Calculated properties

When orthorhombic ZrP$_2$ in Pnma (-0.5% strain applied along the [010] axis) is calculated with PBEsol (remark: doubtful: the average over energy may be far from the value at the Fermi level itself, and can even change the other way), the near-Fermi-level density of states (DOS, window half-width ≈ 0.4 eV) is 0.185 states/eV per atom. We ran PBE+D3(BJ) on In2Ga3AuSb6 in P3m1 and found that its near-Fermi-level density of states (DOS, window half-width ≈ 0.4 eV) is 0.276 states/eV per atom. When hexagonal Ta$_5$C$_6$ in P6$_3$/mcm is calculated with PBEsol, the near-Fermi-level density of states (DOS, window half-width ≈ 0.4 eV) is 0.316 states/eV per atom. We ran PBEsol on cubic PdS$_2$ in Pa$\bar{3}$ (cell parameters taken from PdSe$_2$) and found that its near-Fermi-level density of states (DOS, window half-width ≈ 0.4 eV) is 0.608 states/eV per atom, its elastic stiffness coefficient c$_{11}$ is -0.80 GPa, its elastic stiffness coefficient c$_{12}$ is 66.99 GPa and its elastic stiffness coefficient c$_{44}$ is 29.40 GPa.